{"compound": "Mg6GaAl", "space_group": "P4/mmm", "system": "Ge substituting for Al, 1 in 4", "method": "r2SCAN+SOC", "N(E) within ~0.4 eV of EF [states/eV per atom]": 0.378}